At the HSE06 ΔSCF on r2SCAN geometries level, the point defect N(i) in alpha-Al2O3 (charge -1, atom: Al with 5 O at 1.86 to 2.04 Å and 1 N at 1.89 Å, 1.9 Å from the defect) (remark: such values missed their lab check, which had only other elements) shows a core-level Al 2p binding-energy shift (relative to the perfect crystal) of -0.91 eV.
At the HSE06 ΔSCF on r2SCAN geometries level, the point defect N(i) in wurtzite AlN in P63mc (charge +3, atom: Al with 5 N at 1.84 to 2.32 Å and 3 Al at 2.59 to 2.60 Å, 2.3 Å from the defect) (remark: such values missed their lab check, which had only other elements) shows a core-level Al 2p binding-energy shift (relative to the perfect crystal) of 1.80 eV.